DFT results

[HSE06+D3] As23Se2S24Br23 (P1): ΔE_f = -0.26 eV per atom
[r2SCAN meta-GGA] Bi2P3N7 (P-421m): ΔE_f = -0.23 eV per atom
[r2SCAN meta-GGA] disodium metasilicate (Cmc2_1): ΔE_f = -2.56 eV per atom; vs observed: formation enthalpy = -1556.7 kJ/mol, or -2.689 eV/atom (298 K)
[r2SCAN meta-GGA] Ta4SiC3 (P63/mmc): ΔE_f = -0.62 eV per atom
[r2SCAN meta-GGA] calcium titanium tantalum nitride (CaTi2Ta4N10) (Cm): ΔE_f = -1.42 eV per atom
[r²SCAN+rVV10] cadmium aluminum sulfide (P-3m1): ΔE_f = -1.07 eV per atom
[r2SCAN meta-GGA] rhenium monocarbide (Pm-3m): ΔE_f = 0.59 eV per atom
[HSEsol] Ag15MgCd8AlGe7Se32 (P1): ΔE_f = -0.43 eV per atom
[r2SCAN meta-GGA] AgPd3O6 (Cmmm): ΔE_f = -0.49 eV per atom
[r²SCANh] Mg16IrAs7N24 (Pm): ΔE_f = -0.59 eV per atom
[r2SCAN meta-GGA] nickel platinum telluride (Ni7Pt4Te) (I4/mmm): ΔE_f = -0.11 eV per atom
[r²SCANh] Sn7Ge15IrSbO48 (P1): ΔE_f = -1.69 eV per atom
[r²SCAN+rVV10] Cu9Mg4Cd2Sb3O18 (C2/m): ΔE_f = -1.51 eV per atom
[r²SCAN+rVV10] Mg4TeSe3 (I-42m): ΔE_f = -1.33 eV per atom
[r2SCAN meta-GGA] strontium lead niobium nitride (Sr7Pb2Nb2N6) (C2): ΔE_f = -1.07 eV per atom
[r²SCANh] Zn4Be3H4Te5 (P1): ΔE_f = -0.39 eV per atom
[r²SCANh] barium metatantalate (P6_3/mcm): ΔE_f = -3.28 eV per atom
[r2SCAN meta-GGA] Nb2MoCN2 (Amm2): ΔE_f = -0.84 eV per atom
[r2SCAN meta-GGA] scandium zirconium tantalum carbide (ScZrTa2C4) (P2/m): ΔE_f = -0.88 eV per atom
[r²SCAN+rVV10] Y4ZrN4F2 (P-3m1): ΔE_f = -2.56 eV per atom
[r2SCAN meta-GGA] antiperovskite Mg3AsN: ΔE_f = -0.90 eV per atom
[r2SCAN meta-GGA] Na2Ge2O5 (Pbca): ΔE_f = -1.90 eV per atom
[DFT (PBEsol)] magnesium zirconium nitride (Mg2Zr3N5) (Immm): ΔE_f = -1.59 eV per atom
[HSE06 hybrid DFT] Ga5IrSi3O15 (P-1): ΔE_f = -2.15 eV per atom